Simulation summary

formula	system	method	interatomic distance R(H-F) of the incipient bond [Å]	forming-bond H-F Mayer BO
transition state for the gas-phase protolysis reaction SiF(OCH3)3 + CH3OH → Si(OCH3)4 + HF	S = 0 pathway	ωB97X-D3(BJ)	1.28	0.34